Calculated properties

single Ir adatom at a B-type step on Ir(111) with 50% W in the edge row, at every other site by transition-state theory on PBEsol with r²SCAN+rVV10's prefactor (remark: the same calculation in r2SCAN+rVV10 missed its lab check on barriers; the added element's arrangement is assumed; the prefactor is assumed, and may be tenfold off) → exchange-mediated step-descent rate per path, 25 °C 0.89 s⁻¹, exchange-mediated step-descent rate per path, 100 °C 290 s⁻¹, exchange-mediated step-descent rate per path, 250 °C 210000 s⁻¹, exchange-mediated step-descent rate per path, 400 °C 8.1e+06 s⁻¹